Calculated properties

[transition-state theory on ωB97M-V//r²SCAN+rVV10] a-HfO2 slab with 6.7 surface OH per nm², reaction [C4H9S]* + Hf(NO3)4 → NO3* + [C4H9S]Hf(NO3)3 at a full inhibitor layer of butanethiol (bound by BuSH + OH* → C4H9S* + H2O; 3.3 per nm²), less one molecule per cell,, supercell area 1.19 nm², p_gas = 10 Pa (remark: not checked against measurements; no saddle was found; one patch of a glass that a learned potential made; the products lie above the transition state; with estimated vibrations): log10 of the net rate per site in s⁻¹, ignoring competing reactions (150 °C) = -11.4, log10 of the net rate per site in s⁻¹, ignoring competing reactions (250 °C) = -5.3, log10 of the net rate per site in s⁻¹, ignoring competing reactions (350 °C) = -2.5
[transition-state theory on rev-vdW-DF2//r²SCAN+rVV10] SiO2(101) (α-cristobalite, 4.9 surface Cl/nm²), reaction MoOCl4 → MoOCl3* + Cl* (opening one of the surface's Si-O bonds), supercell area 1.63 nm², p_gas = 10 Pa (remark: this method missed its lab check on sticking probabilities; a lower path may exist; with estimated vibrations): log10 of the rate constant of the reaction from the adsorbed state in s⁻¹ (250 °C) = -21.5
[r²SCAN+rVV10] bare W(110), reaction Hf(NMe2)4 → Hf(NMe2)3* + NMe2* (Hf(NMe2)4 = tetrakis(dimethylamido)hafnium) at a full inhibitor layer of diethyl disulfide (bound by Et2S2 → 2 C2H5S*; 2.7 per nm²), less one molecule per cell,, 1.48 nm² cell (remark: not checked against measurements; the inhibitors move aside, over an unknown barrier; the reference layer relaxed to a lower form): reaction energy (from the separated reactants to the adsorbed products) = -0.52 eV
[transition-state theory on r²SCAN+rVV10] clean (100)-oriented TiN surface, tricarbonyl(trimethylenemethane)ruthenium adsorbed on a full inhibitor layer of diethyl sulfide (bound by Et2S → C2H5S* + C2H5*; 2.2 per nm²), 1.78 nm² surface unit cell (remark: not checked against measurements; with estimated vibrations): Arrhenius activation energy of molecular desorption (250 °C) = 0.93 eV, log10 of the prefactor of molecular desorption in s⁻¹ (250 °C) = 19.3, log10 of the rate constant of molecular desorption in s⁻¹ (150 °C) = 8.3, log10 of the rate constant of molecular desorption in s⁻¹ (250 °C) = 10.4, log10 of the rate constant of molecular desorption in s⁻¹ (350 °C) = 11.8
[transition-state theory on optB88-vdW//r²SCAN+rVV10] clean Ru(0001), bis(cyclopentadienyl)cobalt adsorbed on a full inhibitor layer of (dimethylamino)trimethylsilane (bound by SiMe3(NMe2) → SiC5H14N* + ½ H2; 1.9 per nm²), supercell area 1.57 nm², p_gas = 10 Pa (remark: not checked against measurements; with estimated vibrations): log10 of the equilibrium fractional coverage by the intact molecule, ignoring reactions (250 °C) = -6.1